First-principles data

Task: estimate the GGA-PBEsol result for ordered Zr0.5Ti0.5Si0.5Ge0.5 (Pm) (4 GPa).
Answer: longest Ge bond length in the first coordination shell 3.265 Å and volumetric change -3.073 %

Task: estimate the GGA-PBEsol result for Pb2SiGe3 (Cm) (+2.4% uniaxial strain along [001]).
Answer: longest Ge bond length in the first coordination shell 2.737 Å and average transverse strain -0.769 %

Task: estimate the GGA-PBE result for ordered Sn0.5Ge0.5O2 (Pmn2_1) (biaxially strained by -1% in the (010) plane).
Answer: longest Ge bond length in the first coordination shell 1.968 Å and strain component in the direction normal to (010) 1.186 %

Q: What does GGA-PBEsol give for ordered Ge0.1Si0.9 (Cm) (+1% strain applied along the [010] axis)?
A: The longest Ge bond length in the first coordination shell is 2.399 Å and the average transverse strain is -0.223 %.

Task: estimate the r²SCAN result for SnGeSi (Imm2).
Answer: longest Ge bond length in the first coordination shell 2.610 Å

Task: estimate the GGA-PBEsol result for SiGe2N4 (P2_1/m) (biaxially strained by +1% in the (010) plane).
Answer: longest Ge bond length in the first coordination shell 1.868 Å and strain component in the direction normal to (010) -0.423 %

Q: What does GGA-PBEsol give for Pd5CoSi2Ge (Amm2) (-1% uniaxial strain along [100])?
A: The longest Ge bond length in the first coordination shell is 2.656 Å and the average transverse strain is 0.435 %.

Q: What does GGA-PBEsol give for orthorhombic zinc germanium nitride (Pna2_1) (biaxially strained by -1.5% in the (001) plane)?
A: The longest Ge bond length in the first coordination shell is 1.864 Å.

Q: What does GGA-PBEsol give for GeSi2 (Cm) (-1% strain applied along the [100] axis)?
A: The longest Ge bond length in the first coordination shell is 2.452 Å and the average transverse strain is 0.235 %.

Task: estimate the r²SCAN result for ordered Sn0.5Ge0.5N (Ima2) (biaxially strained by -0.75% in the (001) plane).
Answer: longest Ge bond length in the first coordination shell 1.900 Å and strain component in the direction normal to (001) 0.309 %

Task: estimate the GGA-PBEsol result for ordered NiGe0.125Si0.875 (Pm) (biaxially strained by -1% in the (100) plane).
Answer: longest Ge bond length in the first coordination shell 2.680 Å and strain component in the direction normal to (100) 0.993 %

Task: estimate the GGA-PBEsol result for SnSi2Ge3 (C222) (+1% biaxial strain in the (001) plane).
Answer: longest Ge bond length in the first coordination shell 2.602 Å and strain component in the direction normal to (001) -0.832 %

Q: What does GGA-PBE give for ordered Sn0.5Ge0.25Si0.25O2 (Cmm2) (biaxially strained by -1.5% in the (010) plane)?
A: The longest Ge bond length in the first coordination shell is 1.954 Å and the strain component in the direction normal to (010) is 0.553 %.

Q: What does GGA-PBEsol give for SnGe3Te4 (C2/m) (+1.6% uniaxial strain along [001])?
A: The longest Ge bond length in the first coordination shell is 3.030 Å and the average transverse strain is -0.574 %.

Q: What does GGA-PBEsol give for CuCoGeSi (Pm) (-1.6% strain applied along the [010] axis)?
A: The longest Ge bond length in the first coordination shell is 2.746 Å and the average transverse strain is 0.651 %.

Task: estimate the r²SCAN result for GeSi2O6 (C222) (+0.5% strain applied along the [001] axis).
Answer: longest Ge bond length in the first coordination shell 1.727 Å and average transverse strain -0.216 %